First-principles data

r2SCAN with HSE06 band edges gives Tm incorporated on the Te sublattice (Tm$_{Te}$) in Zn$_2$MoO$_4$(TeO$_3$) (P2$_1$) an emission linewidth at 300 K for electron capture by the 0 charge state of 0.59 eV.

r²SCAN gives a neutral Ba-site vacancy (V$_{Ba}$) in Ba$_7$SrTi$_8$O$_{24}$ (I4mm) (Wyckoff position 2a at (0, 0, 0.25), Ba-rich limit) a defect formation energy of 9.30 eV.